First-principles data

HSE predicts that a substitutional Mg dopant in diamond-cubic Ge in Fd-3m (at the measured lattice, charge -1, spin 1/2, about Cs symmetry, nucleus: Ge with 4 Ge at 2.42 to 2.46 Å, 2.42 Å from the atom with the most spin, mean of 2 alike) (remark: not fully relaxed; probably depends on the cell's size; sensitive to the k-mesh; the isotropic part lacks core polarization) has an isotropic ⁷³Ge hyperfine coupling a of 2.48 MHz and an axial ⁷³Ge hyperfine coupling b (A∥ = a + 2b) of -1.65 MHz. r²SCAN on HSE06 geometries gives a Hg dopant on a Ge site in rutile GeO2 (charge +1, spin 1/2, about D2h symmetry, nucleus: Ge with 6 O at 1.83 to 1.91 Å, 3.5 Å from the atom with the most spin, mean of 4 alike) (remark: the isotropic part lacks core polarization) an isotropic ⁷³Ge hyperfine coupling a of 2.86 MHz and an axial ⁷³Ge hyperfine coupling b (A∥ = a + 2b) of -0.33 MHz.